r2SCAN on r2SCAN+rVV10 geometries predicts that a surface Ti atom (bonded to 6 O; 1.5 Å below the adsorbate-free surface's top heavy atom; Ti-O 1.81 to 2.16 Å) beside intact adsorbed ZrCl4 on hydroxylated anatase TiO2(001) surface (4.7 terminal OH/nm²) (adsorbate coverage of 0.78 per nm²) (remark: the real surface's full reconstruction is left out) has a ground-state QTAIM charge of Ti of 2.33 e.